Simulation summary

At the rev-vdW-DF2 level, the reaction Co(tmeda)Cl2(g) + 3 Al(CH3)3(g) → CoAl(s) + 2 AlCl(g) + 13/2 C2H4(g) + 2 HCN(g) + 15/2 H2(g) (tmeda: tetramethylethylenediamine) (remark: this method missed its lab check, putting depositions too far uphill) shows an E_elec(products) − E_elec(reactants) of 10.11 eV, a Gibbs free energy of reaction at 200 °C and 1 bar partial pressure of each gas of -0.22 eV, a Gibbs free energy of reaction at 300 °C and 1 bar partial pressure of each gas of -1.99 eV and a Gibbs free energy of reaction at 400 °C and 1 bar partial pressure of each gas of -3.76 eV.
At the r2SCAN+rVV10//rev-vdW-DF2 level, W(CO)₆ (g) + 6 O₃ (g) = W (s) + 6 CO₂ (g) + 6 O₂ (g) (remark: this method missed its lab check, putting depositions too far uphill) shows an E_elec(products) − E_elec(reactants) of -25.12 eV, a Gibbs free energy of reaction at 200 °C and 1 bar partial pressure of each gas of -27.92 eV, a Gibbs free energy of reaction at 300 °C and 1 bar partial pressure of each gas of -28.53 eV and a Gibbs free energy of reaction at 400 °C and 1 bar partial pressure of each gas of -29.13 eV.
According to r2SCAN+rVV10//rev-vdW-DF2, the reaction Cu(hfac)(cod)(g) + 3 Al(CH3)3(g) → CuAl2(s) + Al(hfac)(CH3)2(g) + cod(g) + 7/3 CH3CCH(g) + 35/6 H2(g) (cod: 1,5-cyclooctadiene, hfac: hexafluoroacetylacetonate) (remark: this method missed its lab check, putting depositions too far uphill) has an E_elec(products) − E_elec(reactants) of 4.82 eV, a Gibbs free energy of reaction at 200 °C and 1 bar partial pressure of each gas of 0.72 eV, a Gibbs free energy of reaction at 300 °C and 1 bar partial pressure of each gas of 0.06 eV and a Gibbs free energy of reaction at 400 °C and 1 bar partial pressure of each gas of -0.60 eV.
According to optB88-vdW//rev-vdW-DF2, the reaction Rh(C2H4)2Cp(g) + 49/6 O3(g) → Rh(s) + 9 CO2(g) + 13/2 H2O(g) (remark: this method missed its lab check, putting depositions too far uphill) has an E_elec(products) − E_elec(reactants) of -63.08 eV, a Gibbs free energy of reaction at 200 °C and 1 bar partial pressure of each gas of -66.79 eV, a Gibbs free energy of reaction at 300 °C and 1 bar partial pressure of each gas of -67.65 eV and a Gibbs free energy of reaction at 400 °C and 1 bar partial pressure of each gas of -68.49 eV.